Simulation summary

We ran r2SCAN on Zr2IrAu (P4/mmm) and found that its mean Bader atomic volume of zirconium is 13.8 Å3, its mean Bader atomic volume of iridium is 22.9 Å3 and its mean Bader atomic volume of gold is 24.0 Å3.

When GeSeCl<sub>2</sub> (Pnna) is calculated with r2SCAN+rVV10, the mean Bader charge on germanium atoms is 1.47 e, the mean Bader charge on selenium atoms is -0.45 e and the mean Bader charge on chlorine atoms is -0.51 e.

When C9H6Cu3O9 (P21/m) is calculated with r2SCAN+rVV10, the b-axis hole mass m<sub>h</sub>,b is 2.5 m_e, the hole effective mass at 8° from the normal to the bc plane is 9.5 m_e and the m<sub>h</sub> at 8° to [001] is 23 m_e.

When YNb<sub>2</sub>Ru<sub>3</sub> (P4/mmm) is calculated with r2SCAN, the E<sub>f</sub> is -0.3 eV atom⁻¹.

Experimentally, Al2O3 (phase not stated) has a band gap of 9.0 eV. When bixbyite Al2O3 (Ia-3) is calculated with r2SCAN, the non-SOC r2SCAN band gap is 6.31 eV.

We ran r2SCAN on Ba<sub>4</sub>SrCa<sub>3</sub> (Pmn2<sub>1</sub>) and found that its d ln μ/d ln V of the magnetic moment μ is -0.14 and its incompressibility K is 11.1 GPa.

We ran r2SCAN+U on Na3Mg2MoO6 (C2/m) and found that its total magnetic moment per atom is 0.0 μB per atom.

When YAgSeS (R-3m) is calculated with r2SCAN, the effective mass of holes in the a–b plane is 1.1 m_e and the effective mass of holes in the c direction is 2.0 m_e.